Computed values

Task: estimate the HISS result for N on O's site near the interface of amorphous Al2O3 on amorphous In3GaZn2O8 (2.4 Å into the amorphous In3GaZn2O8 from interface 1, at a site bonded to 2 Ga + 1 Zn, Fermi level at the VBM of amorphous In3GaZn2O8, against N2 molecules and O2 molecules) (remark: one site in one model; includes a wider rearrangement of the stack; not converged with the cell's size; not checked against measurements).
Answer: defect formation energy in charge state +3 -1.70 eV and defect formation energy in charge state +1 2.91 eV

Q: What does DD-RSH-CAM give for interstitial Au in GeAsSe (Pnna) (remark: this charge state isn't settled)?
A: The shortest Au–Se bond length, q = -2 is 2.42 angstrom.